First-principles data

* HfTaNbSi6 (space group P2): r2SCAN mean density of states in a window of roughly ±0.2 eV centred on E<sub>F</sub> 0.209 states/eV per atom
* LiTlO2 (space group P3m1): PBEsol reciprocal of the direction-averaged inverse hole effective mass 0.982 m_0, Hill-averaged shear modulus G<sub>H</sub> 28.08 GPa, Young's modulus (Voigt–Reuss–Hill average) 76.27 GPa, second-order elastic constant C<sub>11</sub> 156.6 GPa, second-order elastic constant C<sub>12</sub> 84.80 GPa